G0W0 from r2SCAN run on ZnAlAsSe (space group R3m, rhombohedral), start: r²SCAN finished: lowest direct QP gap from one-shot GW starting from r2SCAN = 2.85 eV, smallest vertical gap minus band gap by single-shot GW on r2SCAN orbitals = 0.00 eV
r2SCAN+rVV10 run on Mg₃Hg₂Se₅ (space group C2, monoclinic), (302̄) slab finished: surface energy σ = 0.50 J/m²
G0W0 from r2SCAN (with r2SCAN's spin-orbit coupling added) run on ScInTe₃ (space group Cmc2₁, orthorhombic) finished: calculated lowest direct energy gap at the G0W0 level including spin–orbit interaction = 1.22 eV, calculated minimum direct gap minus fundamental gap from G0W0 with spin-orbit coupling = 0.14 eV
DFT-r2SCAN run on Cu2Pd3Se4 (space group P21/c) finished: shear elastic modulus = 26 GPa, modulus of elasticity = 69 GPa